DFT results

When NbRuWTe6 (Pmn21) is calculated with r²SCAN+rVV10, the net moment is 0.00 μB per atom.
When MnPt2B (R3m) is calculated with r2SCAN, the density is 14.08 g/cm³, the energy above competing phases is 156 meV/atom, the cohesive energy is 5.53 eV/atom and the states at Fermi level is 0.25 per eV per atom.
We ran r²SCAN+rVV10 on o'-P2O5 (Pnma) and found that its theoretical band gap is 6.18 eV. In the lab, P2O5 (amorphous) shows an optical gap of 8.6 eV (UV absorption edge).
When ZrSi2O6 (No. 162) is calculated with HSE06, the theoretical least direct gap is 5.67 eV.
We ran r2SCAN on GdIrO3 (No. 62) and found that its theoretical band gap is 1.81 eV.
We ran r2SCAN on MgZrS3 (No. 148) and found that its shear modulus is 35 GPa and its Young's modulus is 91 GPa.
We ran r²SCAN+rVV10 on Ca2SnS4 (No. 12) and found that its net moment is 0.00 μB per atom.
When ZnAl2GeSe6 (P-4) is calculated with r²SCAN+rVV10, the volume is 24.5 Å³ per atom.